Computed values

1. amorphous TiAlB (atomic ratio Ti:Al:B = 69:25:6): r2SCAN meta-GGA (remark: a learned potential made the glass; some cells are partly ordered) ρ (Kubo-Greenwood, 300 K) 214 uOhm cm